DFT results

DFT-r2SCAN gives W occupying an interfacial Si site in the coincidence-matched Si-terminated CoSi2(111)/Ta-terminated WC-type TaN(0001) heterostructure (most stable site, one solute atom per 0.86 nm², matched at 7:12 surface cells, rotated by 10.9°, TaN strained by -2.2% and -2.2%) (remark: an idealized interface, with no sites tried inside the TaN) a solute-to-nearest-Si distance for the W solute of 2.42 angstrom, a solute-to-nearest-Co distance for the W solute of 2.69 angstrom, a Bader partial charge of the W impurity atom of 0.42 e and a V_Vor(W solute) of 13.1 Å3.